DFT results

compound, system, method, remark, harmonic wavenumber of the guest with the glass held still (7th highest mode) [cm-1], harmonic wavenumber of the guest with the glass held still (8th highest mode) [cm-1], harmonic wavenumber of the guest with the glass held still (9th highest mode) [cm-1]
SiO2 in the amorphous state, "one CO2 molecule, static structure, most stable location in one simulation box, center-to-nearest-atom distance in undisturbed glass: 2.98 Å, shortest O···O contact: 2.85 Å", r²SCAN+rVV10, a learned potential made the glass, 100, 80, 40